Computed values

Within PBE, Co3Cu2 (P3m1) (-2% biaxial strain in the (0001) plane) (remark: doubtful) is found to have an energy relative to the unstrained structure of 12.21 meV atom⁻¹. YLuAl2O6 (P-3m1) (+2% biaxial strain in the (0001) plane) was studied in MACE-MPA-0 (machine-learned potential), where its energy relative to the unstrained structure equals 5.862 meV atom⁻¹ and its average in-plane stress (tensile positive) equals 3.883 GPa. monoclinic Cu<sub>3</sub>Ag<sub>2</sub>Pt (Cm, #8) (+3% shear strain between [001] and [010]) was studied in PET-OMAD-S (machine-learned potential), where its energy relative to the unstrained structure equals 2.245 meV atom⁻¹ and its shear stress σ<sub>s</sub> equals 1.729 GPa. Within SCAN, ZB InP (-2% biaxial strain in the (001) plane) is found to have an energy relative to the unstrained structure of 7.062 meV atom⁻¹ and an average in-plane stress (tensile positive) of -2.078 GPa. Within PET-MAD-S 1.6 (machine-learned potential), monoclinic ZrHfGe<sub>4</sub>Si<sub>2</sub>O<sub>16</sub> (C2/m, #12) (-2.25% biaxial strain in the (001) plane, other dimensions held) is found to have an energy relative to the unstrained structure of 18.78 meV atom⁻¹ and an average in-plane stress (tensile positive) of -14.24 GPa. TiTaSiGe (Pmmm) (-1.5% biaxial strain in the (001) plane) was studied in PET-OMat-S (machine-learned potential), where its energy relative to the unstrained structure equals 3.178 meV atom⁻¹ and its average in-plane stress (tensile positive) equals -2.095 GPa. monoclinic Zn<sub>2</sub>CdO<sub>3</sub> (Cm, #8) (+2% uniaxial strain along [010], other dimensions held) was studied in PET-OMat-S (machine-learned potential), where its energy relative to the unstrained structure equals 2.579 meV atom⁻¹ and its σ (uniaxial, tension positive) equals 2.931 GPa. Within Tersoff (force field), Si7C (P-43m) (+2% uniaxial strain along [001]) is found to have an energy relative to the unstrained structure of 2.578 meV atom⁻¹ and a σ (uniaxial, tension positive) of 2.471 GPa. monoclinic GaYInScN<sub>4</sub> (P2/m, #10) (+1.6% uniaxial strain along [100], other dimensions held) was studied in PBEsol, where its energy relative to the unstrained structure equals 2.718 meV atom⁻¹ and its σ (uniaxial, tension positive) equals 4.782 GPa. 2H-SnS2 (P-3m1) (+3% biaxial strain in the (0001) plane) was studied in r2SCAN+D3(BJ), where its energy relative to the unstrained structure equals 19.09 meV atom⁻¹ and its average in-plane stress (tensile positive) equals 4.321 GPa. Within SevenNet-0 (machine-learned potential), rhombohedral Cs<sub>2</sub>FCl (R-3m, #166) (-1.2% biaxial strain in the (0001) plane) is found to have an energy relative to the unstrained structure of 0.905 meV atom⁻¹ and an average in-plane stress (tensile positive) of -0.333 GPa. hexagonal SiO<sub>2</sub> (P6<sub>3</sub>22, #182) (-1.2% biaxial strain in the (0001) plane) was studied in Tersoff (force field), where its energy relative to the unstrained structure equals 1.779 meV atom⁻¹ and its average in-plane stress (tensile positive) equals -1.455 GPa. Within PBE, tetragonal HfSrSb<sub>2</sub>Te<sub>2</sub> (P4mm, #99) (-2.25% biaxial strain in the (100) plane) (remark: doubtful) is found to have an energy relative to the unstrained structure of 7.175 meV atom⁻¹. orthorhombic W<sub>6</sub>Ta (Fmmm, #69) (+2% biaxial strain in the (010) plane, other dimensions held) was studied in EAM (force field), where its energy relative to the unstrained structure equals 25.44 meV atom⁻¹ and its average in-plane stress (tensile positive) equals 12.00 GPa. rhombohedral Bi<sub>2</sub>Au<sub>4</sub>Ba (R-3m, #166) (+1% biaxial strain in the (0001) plane) was studied in PET-MAD-S 1.6 (machine-learned potential), where its energy relative to the unstrained structure equals 1.642 meV atom⁻¹ and its average in-plane stress (tensile positive) equals 0.992 GPa. monoclinic Ru<sub>2</sub>NbZrSi<sub>2</sub> (Pm, #6) (+2% biaxial strain in the (010) plane, other dimensions held) was studied in PET-OMat-S (machine-learned potential), where its energy relative to the unstrained structure equals 16.69 meV atom⁻¹ and its average in-plane stress (tensile positive) equals 8.128 GPa.